According to r2SCAN+rVV10, a freestanding anatase (I41/amd) TiO2 (112) slab with 6 cation layers (O adatoms bound as peroxide, 1 per 29 Å² on each surface) (remark: not checked against measurements; the k-mesh can miss a band edge) has a bulk-referenced electron affinity (average of the two surfaces) of 5.71 eV.